DFT results

Compound; Symmetry; System; Method; Remark; Result; experiment
Rb2AuCuSe2; C2/m, #12; uniaxial strain ε = -2% along [001]; r²SCAN; -; "unit-cell edge length a 15.38 Å; b-axis lattice constant 5.152 Å; cell length c 5.156 Å; ρ 4.793 g/cm^3; mean nearest-neighbour (NN) spacing 2.710 Å; distance from rubidium to the closest atom in its first coordination shell 3.473 Å"; -
Mo4S3SeTe4; P3m1, #156; (0001)-plane biaxial strain: -0.8%; rVV10; without LO-TO splitting; maximum zone-center phonon frequency (no LO-TO splitting) 409 cm-1; -
TiVW2; Cmmm; -; HSEsol; -; theoretical band-gap energy 0.00 eV; -
BaAs2B2O7; R32; -; r²SCAN; -; "unit-cell edge length a 4.933 Å; cell length c 21.92 Å; ρ 4.538 g/cm^3; mean nearest-neighbour (NN) spacing 1.631 Å; mean interatomic distance between arsenic and its 3 nearest neighbouring atoms 1.779 Å"; -
ScGaAl2N4; P2/m, #10; -; TASK; -; conduction-band effective mass 0.50 mₑ; -
Y3Ru2Ni; P4/mmm; +2% biaxial strain in the (110) plane; LDA; -; mean atomic volume 18.6 Å^3/atom; -
LiZrRuP; F-43m, #216; -; r²SCAN; -; ΔHf -0.71 eV atom⁻¹; -
Ir2CoAl3; P-3m1, #164; -; GGA-PBEsol; -; "N(E) within ~0.2 eV of EF 0.472 states/eV per atom; Voigt–Reuss–Hill shear modulus 105.2 GPa; polycrystalline Young's modulus (Hill) 273.4 GPa; C11 386.7 GPa; C12 156.5 GPa; C13 136.5 GPa"; -
alpha-V2O5; Pmmn; -; GGA-PBEsol; -; "lowest zone-centre optic mode frequency (negative when imaginary) 63.02 cm-1; average high-frequency dielectric constant 5.457; long-wavelength index of refraction (isotropic average) 2.336"; electronic permittivity 4, refractive index 2.42
Hf2ZrC2; R-3m, #166; -; LDA; -; mean atomic volume 14.5 Å^3/atom; -
TiO2; R3m, #160; lattice parameters set to MoO2 values; rVV10; -; lowest zone-centre optic mode frequency (negative when imaginary) -252.2 cm-1; -
ZrTa; P4/nmm, #129; -; HSE; without LO-TO splitting; maximum zone-center phonon frequency (no LO-TO splitting) 180 cm-1; -
MgWRh2; Cmmm; -; SOGGA; -; N(E) within ~0.4 eV of EF 0.587 states/eV per atom; -
Cd2MnSe3; P6_3mc, #186; -; r²SCAN; not the ground state; lowest zone-centre optic mode frequency (negative when imaginary) 21.76 cm-1; -
BaScAs; P4/nmm, #129; -; MS-PBEl; -; N(E) within ~0.4 eV of EF 0.918 states/eV per atom; -
CsLiS; P-6m2, #187; -; GGA-PBEsol; -; "lowest zone-centre optic mode frequency (negative when imaginary) 102.2 cm-1; average high-frequency dielectric constant 4.093; long-wavelength index of refraction (isotropic average) 2.023; birefringence (ne − no) 0.165"; -